First-principles data

PdCuTe₄ in P2/m, #10, P_Te (next to 1 Cu and 2 Pd), site fraction 1/32 by LDA (remark: doubtful: it includes the strain energy of another functional's geometry) → substitutional energy 0.77 eV